DFT results

| crystal | symmetry | method | real part of the refractive index for E ∥ a at 589 nm | n<sub>b</sub>(589 nm) | index of refraction at 589 nm for light polarized perpendicular to the ab-plane |
|---|---|---|---|---|---|
| K2MnHf2Te6 | C2/m | r²SCAN+rVV10 shifted to the HSE06 gap | 2.74 | 2.72 | 2.95 |